DFT results

## Fe5Pt3 (space group I4/mmm)
DFT (PBEsol) results
transverse speed of sound in a polycrystal: 2.331 km/s
elastic Debye temperature: 331.8 K

## Ni2SbPO8 (space group Imm2)
DFT (r2SCAN) results
net magnetic moment: 0.17 μB per atom

## TaWS5 (space group C2/c)
GAM results
density of states within about 0.4 eV of the Fermi level: 0.512 states/eV per atom

## Ti2W10Al3Cu (space group Fmm2), +4.5% biaxial strain in the (001) plane, other dimensions held
CHGNet 0.3.0 (machine-learned potential) results
energy relative to the unstrained cell: 103.1 meV/atom
mean in-plane stress, positive in tension: 20.64 GPa

## Au2Al2SeTe3 (space group C2)
DFT (PBEsol) results
volume: 28.0 Å³ per atom

## α-CW2 (space group P-3m1)
DFT (PBEsol) results
elastic Debye temperature: 451.2 K
experiment: CW2 (phase not stated): Debye temperature = 330 K

## LaOsSbO6 (space group P312)
optPBE-vdW results
lowest optical phonon at the zone centre (negative if imaginary): 106.9 cm⁻¹

## PbSiTeO6 (space group P-6c2)
MACE-MPA-0 (machine-learned potential) results
remark: without LO-TO splitting
highest zone-center phonon frequency: 756 cm⁻¹

## Co4Ag3 (space group R-3m), +0.75% uniaxial strain along [11-20]
DFT (r2SCAN) results
volume: 13.7 Å³ per atom

## TiCu2 (space group Cmcm)
SevenNet-0 (machine-learned potential) results
volume: 13.4 Å³ per atom

## Ca3LaSe4 (space group Cmmm), -1.5% uniaxial strain along [010]
DFT (r2SCAN) results
longest distance from La to its first shell of neighbours: 3.037 Å
mean transverse strain: 0.206 %

## Mg5Zr4 (space group I4/mmm), +2% biaxial strain in the (110) plane
TASK results
density of states within about 0.2 eV of the Fermi level: 0.526 states/eV per atom

## TiNiGe (space group P-62m), -0.8% biaxial strain in the (10-10) plane
DFT (r2SCAN) results
lattice constant c: 3.669 Å
density: 7.292 g/cm³
mean distance to the nearest neighbour: 2.450 Å
shortest distance from Ni to its first shell of neighbours: 2.366 Å
longest distance from Ni to its first shell of neighbours: 2.943 Å
strain normal to the (10-10) plane: 0.759 %
experiment: unstrained TiNiGe (NiTiSi type, Pnma): density = 7.11 g/cm³ (293 K, X-ray density, X-ray diffraction)

## Rb2Pb2AsP (space group R3m)
DFT (r2SCAN) results
mean electron effective mass: 0.30 electron masses

## CaIrIn2 (space group Cmcm)
rSCAN results
remark: doubtful: it includes the strain energy of another functional's geometry
formation energy: -0.54 eV per atom

## ZrPtS4 (space group P2/m)
r2SCAN+D3(BJ) results
mean electron effective mass: 0.45 electron masses

## InGaAl6As8 (space group Cm)
r2SCAN0 results
calculated band gap: 2.82 eV

## KBiF6 (space group R-3)
PBEsol+SOC results
mean electron effective mass: 1.09 electron masses

## NbSn3S5Se3 (space group Cm)
DFT (r2SCAN) results
lattice constant a: 12.91 Å
lattice constant b: 7.592 Å
lattice constant c: 7.395 Å
density: 4.726 g/cm³
mean distance to the nearest neighbour: 2.548 Å
β of the conventional cell: 124.9 °

## Ba2CuWO6 (space group I4/mmm)
DFT (r2SCAN) results
formation energy: -2.53 eV per atom

## InCuS2 (space group R-3m)
MACE-MPA-0+D3(BJ) (machine-learned potential) results
elastic constant C44: 2.87 GPa
Poisson's ratio (Hill average): 0.411

## ZrIrCuAl (space group P-43m)
HLE17 results
density of states within about 0.4 eV of the Fermi level: 0.647 states/eV per atom

## Mg4SSe3 (space group Amm2)
vdW-DF-cx results
mean electron effective mass: 0.21 electron masses

## CoNi3Al4 (space group Pmmm)
LAK results
density of states within about 0.2 eV of the Fermi level: 0.455 states/eV per atom

## PbZn5Te6 (space group P3m1)
DFT (PBEsol) results
mean electron effective mass: 0.60 electron masses

## UFe4C4 (space group I4/m)
DFT (r2SCAN) results
remark: doubtful
formation energy: 0.07 eV per atom

## ZrW2AlC2 (space group P63/mmc), on the lattice of TiW2AlC2
TASK results
density of states within about 0.4 eV of the Fermi level: 0.379 states/eV per atom

## EuZnIn (space group Imm2), +1.6% biaxial strain in the (001) plane
DFT (PBEsol) results
volume: 24.2 Å³ per atom

## Ti8Co7Ir (space group I4/mmm), at 8 GPa
DFT (r2SCAN) results
change in volume: -4.186 %

## HfWMn4 (space group F-43m), +4.5% uniaxial strain along [111]
DFT (r2SCAN) results
volume: 13.1 Å³ per atom

## Ga4B3N6As (space group R3m)
DFT (r2SCAN) results
volume: 10.2 Å³ per atom

## Co5Cu2Al7 (space group P4/mmm)
DFT (PBEsol) results
density of states within about 0.4 eV of the Fermi level: 0.422 states/eV per atom